Computed values

Calculations on a hafnium-for-zirconium substitution paired with a titanium-for-zirconium substitution in monoclinic zirconium dioxide (charge -2, spin 1, about C1 symmetry, nucleus: O with 2 Zr at 1.98 to 2.08 Å and 1 Ti at 2.15 Å, 2.15 Å from the atom with the most spin) with HSE06 yield an a_iso(¹⁷O) of 1.35 MHz, an axial component of the ¹⁷O hyperfine tensor, (A∥ − A_iso)/2 of 0.47 MHz, a ¹⁷O NQCC of 0.37 MHz, a η_EFG of 0.81, a N↑ − N↓ in the atom's Voronoi cell of 0.019 electrons and a p-projected spin magnetization within the atom's PAW sphere of -0.006 electrons.
With HSE06, we obtain for C on Al's site next to Zr on Al's site in α-Al2O3 (R-3c) (charge +1, spin 1/2, about C3 symmetry, nucleus: O with 2 Al at 1.77 to 1.80 Å and 1 Zr at 2.00 Å, 2.66 Å from the atom with the most spin, mean of 3 alike) (remark: this charge is never the stable one) a smallest-magnitude principal value of the ¹⁷O hyperfine tensor of -3.29 MHz, an intermediate-magnitude principal value of the ¹⁷O hyperfine tensor of -3.37 MHz, a largest-magnitude principal value of the ¹⁷O hyperfine tensor of -12.9 MHz and a core-polarisation term of the isotropic ¹⁷O HFCC of 2.13 MHz.
Calculations on the reaction I(g) → I(surface) on I-adsorbed Si(100) (θ = 8.5 I/nm², clean starting surface: p(2×2), buckled dimers) (cell area 1.18 nm²) with RPBE//r2SCAN+rVV10 (remark: r2SCAN+rVV10 missed its lab check on metals; a rebuilt layer, which a real surface needn't reach) yield a coverage-averaged reaction energy, 0 → this coverage of -1.86 eV.
With r²SCAN, we obtain for a Zn atom (bonded to 4 O; 2.06 Å from the defect) at an O vacancy holding two H (charge +2; as one H on metal and a hydroxyl; the missing O was bonded to 1 Ga and 3 Zn; nearest metals Ga at 1.6 Å, Zn at 2.1 Å, Zn at 2.1 Å, Zn at 2.6 Å and In at 3.4 Å) in amorphous mixed oxide of indium, gallium and zinc in the atomic proportions 1:3:6 (remark: such values missed their lab check; a learned potential made the glass) a ⁶⁷Zn quadrupolar coupling constant C_Q of -19.7 MHz and a quadrupolar asymmetry of 0.81.
With RPBE at r2SCAN's lattice, we obtain for a calcium-for-gallium substitution paired with a sulfur-for-nitrogen substitution in wurtzite gallium nitride (No. 186) (q = 0, C3v) a mean separation of the defect's sulfur atom from 3 neighbouring gallium atoms of 2.226 Å.
Calculations on the reaction SiH3CH3* → SiH2CH3* + H* on Co/Si-terminated CoSi(100) precovered with 6.8 CH3 per nm² (1.17 nm² cell) with harmonic transition-state theory on rev-vdW-DF2 (remark: this method missed its lab check on clean surfaces' barriers; the layer rearranges into a higher form than its reference, and a lower one may exist; any barrier to entering the layer is left out) yield a log10 of the reactive uptake coefficient at 300 °C, excluding site blocking by the layer of -1.3.
With RPBE, we obtain for Mo diffusion along the coincidence interface of Ru(0001) with β-Si3N4(0001) (25:3 coincidence cell, rotation angle 30°, Si3N4 strained by 2.6% and 2.6%) (remark: the same calculation in r2SCAN missed its lab check; an idealized interface) a segregation energy from the Ru lattice interior, most stable bulk site as reference (negative = stable segregation) of -0.47 eV.
Calculations on gaseous MoCp2F (name: bis(cyclopentadienyl)fluoromolybdenum) with G0W0@ωB97X-D3(BJ)//ωB97X-D3(BJ) (remark: not checked against measurements) yield an ionisation energy of occupied level 13, counted from the highest, degenerate levels grouped of 12.8 eV, an ionisation energy of occupied level 14, counted from the highest, degenerate levels grouped of 13.3 eV, an ionisation energy of occupied level 15, counted from the highest, degenerate levels grouped of 13.5 eV, an ionisation energy of occupied level 16, counted from the highest, degenerate levels grouped of 14.0 eV, an ionisation energy of occupied level 17, counted from the highest, degenerate levels grouped of 14.0 eV and an ionisation energy of occupied level 18, counted from the highest, degenerate levels grouped of 14.2 eV.
With LDA, we obtain for polar orthorhombic (Pca21) ZrO2 with Ge on 3.12% of the cation sites and Ce on 3.12% of the cation sites (stress-free, one quasi-random Zr30GeCeO64 cell, single domain, axis 1 the long one and 3 along the polarization as counted from fluorite) (remark: not checked against measurements) an e33 of -1.90 C/m², an e31 of -1.28 C/m², an e32 of -1.80 C/m², an e15 of -0.15 C/m² and an e24 of 0.85 C/m².
With transition-state theory with Eckart tunneling on ωB97M-V//ωB97X-D3(BJ), we obtain for the gas-phase reaction Rh(hfac)(CO)2 + HI → RhH(hfac)I(CO)2 (hfac: hexafluoroacetylacetonate) (remark: this method missed its lab check on rates; may be far slower at low pressure) a common logarithm of the high-pressure limiting rate coefficient in cm³ molecule⁻¹ s⁻¹ at 100 °C of -20.3, a common logarithm of the high-pressure limiting rate coefficient in cm³ molecule⁻¹ s⁻¹ at 200 °C of -18.9, a common logarithm of the high-pressure limiting rate coefficient in cm³ molecule⁻¹ s⁻¹ at 300 °C of -18.0 and a common logarithm of the high-pressure limiting rate coefficient in cm³ molecule⁻¹ s⁻¹ at 400 °C of -17.4.
Calculations on gallium interstitial near the heterointerface of an amorphous Al2O3 film on amorphous InGaZn4O7 (1.0 Å deep in a-InGaZn4O7 from interface 1, 5 O bonded in charge state +3, 3 O + 1 Zn bonded in charge state +1) with r²SCAN (remark: one site in one model; a metastable level in HSE06; includes a wider rearrangement of the stack; the defect moves or rebonds away from this site; the same calculation in HSE06 missed its lab check) yield a trap energy ET − EV for the +2/+1 transition, with respect to the a-InGaZn4O7 valence band of 1.25 eV.
Calculations on grain-boundary diffusion of B along the (11-24)[1-100] symmetric tilt boundary of hcp Ru with r²SCAN (remark: this method missed its lab check) yield an energy barrier for interstitial boron migration parallel to [1-100] of 2.54 eV and an energy barrier for interstitial boron migration parallel to [22-4-3] of 2.06 eV.